Calculated properties

| formula | symmetry | theory | result |
|---|---|---|---|
| V3RuIr2 | P4/mmm | r²SCAN | V 3d partial density of states at the Fermi level per eV per V atom 1.12; Ru 4d partial density of states at the Fermi level per eV per Ru atom 0.56; Ir 5d partial density of states at the Fermi level per eV per Ir atom 0.37 |
| Li3Sc2HfS6 | C2/m | r²SCAN | calculated band gap 0.00 eV |
| C3H7NO2 | P212121 | r2SCAN+rVV10 | 2p orbital population per N atom (occupied states) 3.6; occupied N 2p band centre relative to the VBM -6.61 eV |
| Sc2HfTi3N6 | C2/m | r²SCAN | wavelength of the reflectance dip 440 nm; reflectivity at the bottom of the spectral dip 15 % |
| RhCu4Zn | C2/m | r²SCAN | CIE 1976 lightness 84; CIE a* -1; b* 3; CIELAB chroma 3 |
| Na6OTe2 | P-3m1 | r²SCAN | electron effective mass in the ab plane 0.24 m₀; electron effective mass along c 0.27 m₀ |
| Rb2GeVF6 | Fm-3m | r2SCAN+U | hull distance 171 meV atom⁻¹; theoretical density 4.25 g/cc |
| KCaBr3 | Cmcm | HSE | calculated band gap 5.79 eV |